{"compound": "GeCr2VSeS5", "space_group": "#1", "method": "r2SCAN", "remark": "doubtful: it includes the strain energy of another functional's geometry", "mixing energy relative to GeCr2VSe6 and GeCr2VS6 in the R3 structure [meV/atom]": 9.718}
{"compound": "GeCr2VSe2S4", "space_group": "#1", "method": "BEEF-vdW", "remark": "doubtful: it includes the strain energy of another functional's geometry", "mixing energy relative to GeCr2VSe6 and GeCr2VS6 in the R3 structure [meV/atom]": 14.94}